Calculated properties

Formula & Space group & Case & Theory & Remark & Result \\
\hline
Lu-substituted m-phase HfO$_{2}$ (P21/c) with a Lu cation fraction of 6.25% and a compensating O-vacancy fraction of 1.56% & - & on a (111) polar-phase template at -2% epitaxial strain, in its own energetically favored orientation, one Hf$_{30}$Lu$_{2}$O$_{63}$ quasirandom configuration & r²SCAN+rVV10 & not checked against measurements; the monoclinic phase is strongly distorted & calculated bandgap (counting any defect levels) 4.08 eV \\
MgO & Fm-3m & B on Mg's site next to F on O's site, charge -1, spin 1/2, about Cs symmetry, nucleus: O with 1 B at 1.41 Å and 5 Mg at 2.01 to 2.42 Å, 1.41 Å from the atom with the most spin & DD-PBE0 on HSE06 geometries & - & a$_{iso}$(¹⁷O) -15.2 MHz; anisotropic part b of the ¹⁷O hyperfine interaction (A∥ = a$_{iso}$ + 2b) -15.2 MHz; ¹⁷O NQCC 3.28 MHz; spin-up minus spin-down electron count in the atom's Voronoi cell 0.084 electrons \\
reaction Rh(CH2CHCHCH2)(Cp)* → Rh(CH2CHCHCH)(Cp)* + H* on Rh(111) precovered with 5.7 NH per nm² & - & in-plane cell area 1.57 nm² & harmonic transition-state theory on rev-vdW-DF2 & this method missed its lab check on clean surfaces' barriers; may be too fast, as any rise to the separated fragments isn't counted & log10 of the reactive sticking coefficient at 300 °C, neglecting site blocking by the layer -2.7 \\
SiH$_{4}$* → SiH$_{3}$* + H* on Ru/Si-terminated CsCl-type RuSi(110) with 8.2 Cl/nm² preadsorbed & - & in-plane cell area 0.97 nm² & harmonic transition-state theory on RPBE//rev-vdW-DF2 & the layer has a lower arrangement that the search missed; the surface itself rearranges; the layer rearranges into a higher form than its reference, and a lower one may exist; the search may have missed a lower arrangement of the layer; any barrier to entering the layer is left out & log10 of the reactive sticking coefficient at 300 °C, neglecting site blocking by the layer -10.1 \\